Simulation summary

With PBE+D3, we obtain for rhombohedral In2AlGaO6 (indium aluminum gallium oxide) (space group R3) (remark: doubtful: it includes the strain energy of another functional's geometry) a mixing energy relative to InAlO3 and InGaO3 in the R3c structure of 3.730 meV atom⁻¹. With PBE, we obtain for In4Al3GaO12 (space group R3) (remark: doubtful: the cell and its end members may not have kept one structure) a mixing energy relative to InAlO3 and InGaO3 in the R3c structure of 3.926 meV atom⁻¹.